DFT results

Ga$_{4}$P$_{2}$AsSb (I$\bar{4}$, #82); GFN1-xTB (tight binding) (remark: without LO-TO splitting); highest zone-center phonon: 311 cm⁻¹
zinc-blende mercury(II) telluride; SCAN; formation energy: -0.19 eV per atom; vs observed: formation enthalpy -32.2 kJ/mol (cubic, 298 K)
Lu$_{2}$PdAg (P4/mmm, #123); MACE-MPA-0 (machine-learned potential); lowest optical phonon at the zone centre (negative if imaginary): 56.06 cm⁻¹
matlockite-type SrFBr; HSE06; theoretical smallest direct gap: 6.405 eV
Zr$_{3}$C (Immm, #71); MACE-MPA-0 (machine-learned potential); shear modulus (Hill average): 39.98 GPa; Young's modulus (Hill average): 106.2 GPa; Poisson's ratio (Hill average): 0.328; longitudinal speed of sound in a polycrystal: 5.003 km/s; transverse speed of sound in a polycrystal: 2.529 km/s; elastic Debye temperature: 316.5 K
GaAlB2P4 (Cm); r2SCAN; formation energy: -0.36 eV per atom
Ba$_{2}$GaNbO$_{6}$ (Fm$\bar{3}$m, #225), biaxially strained by +1.5% in the (111) plane; PBEsol; lowest optical phonon at the zone centre (negative if imaginary): 115.8 cm⁻¹; mean electronic relative permittivity: 5.161; long-wavelength refractive index (mean over directions): 2.272; birefringence (extraordinary less ordinary index): -0.013
TaIrCu2 (I4/mmm); PBEsol; elastic constant C13: 186.5 GPa; elastic constant C33: 272.5 GPa; elastic constant C44: 135.2 GPa; Drude plasma energy (mean over directions): 5.430 eV; Drude plasma energy (in the basal plane): 6.173 eV; Drude plasma energy (along c): 3.500 eV